Calculated properties

Y3PdAl3Ge2 (P-62m) | r²SCAN | Drude plasma frequency: 3.03 eV | Fermi velocity v_F (rms): 4.45 ×10⁵ m/s | bulk resistivity × electron mean free path: 25.3 ×10⁻¹⁶ Ω m² | min. plasma freq.: 2.67 eV | maximum plasma frequency: 3.19 eV | electrical resistivity times electron mean free path (ρ·λ) for transport along the best axis: 22.7 ×10⁻¹⁶ Ω m²